DFT results

Compound & Symmetry & System & Method & Result \\
\hline
TaHfC$_{2}$ & P4/nmm, no. 129 & (110)-oriented surface, 9.0 Å film & HSE06 hybrid DFT & D(E) averaged from about 0.2 eV below to about 0.2 eV above E$_{F}$ 0.174 states/eV per atom \\
In$_{2}$ZnSc & - & (001) thin film, about 7 Å thick ({0001} on the underlying hexagonal axes), with Hg for the outermost In & DFT (PBEsol) & D(E) averaged from about 0.2 eV below to about 0.2 eV above E$_{F}$ 0.573 states/eV per atom \\
Ga$_{3}$RhCa & I4mm, no. 107 & (100)-oriented surface, 8.4 Å film & r²SCAN+rVV10 & D(E) averaged from about 0.2 eV below to about 0.2 eV above E$_{F}$ 0.514 states/eV per atom \\
Ti$_{6}$CN$_{2}$ & P4$_{2}$/mnm, no. 136 & (001)-oriented surface, 9.1 Å film & mBEEF & D(E) averaged from about 0.2 eV below to about 0.2 eV above E$_{F}$ 0.820 states/eV per atom \\
Rh$_{2}$LaSbAs & P4/nmm, no. 129 & (100)-oriented surface, 6.6 Å film & DFT (PBEsol) & D(E) averaged from about 0.2 eV below to about 0.2 eV above E$_{F}$ 0.842 states/eV per atom \\
CrV$_{3}$ & Immm, no. 71 & - & TM & D(E) averaged from about 0.2 eV below to about 0.2 eV above E$_{F}$ 1.228 states/eV per atom; mean Fermi speed 3.244 10⁵ m/s \\
Sn$_{4}$AgPd & P4/mmm, no. 123 & - & DFT (PBEsol) & D(E) averaged from about 0.2 eV below to about 0.2 eV above E$_{F}$ 0.402 states/eV per atom \\
Pd$_{4}$RhCa$_{5}$ & P4/mmm, no. 123 & (110)-oriented surface, 9.9 Å film & MVS & D(E) averaged from about 0.2 eV below to about 0.2 eV above E$_{F}$ 0.385 states/eV per atom \\